{"formula": "aminated monoclinic HfO2(001), with 3.8 bridging NH2 and 3.8 bridging OH per nm²", "case": "reaction Hf(NMe2)4 → HfC8H24N4(H)* (in which the surface's O-H bond parts, with what it took from the surface in brackets; Hf(NMe2)4 = tetrakis(dimethylamido)hafnium), 1.06 nm² cell, gas at 10 Pa", "xc": "transition-state theory on rev-vdW-DF2//r2SCAN+rVV10", "remark": "this method missed its lab check on sticking probabilities; crowded by its periodic images; the product can fall back, so it assumes a further step that takes 1 s; the slab has a lower form; with estimated vibrations", "lg(r_net / s⁻¹) per site, competing pathways excluded, T = 150 °C": -1.6, "lg(r_net / s⁻¹) per site, competing pathways excluded, T = 250 °C": -5.1, "lg(r_net / s⁻¹) per site, competing pathways excluded, T = 350 °C": -7.4, "lg(r_net / s⁻¹) per site, competing pathways excluded, T = 450 °C": -9.1}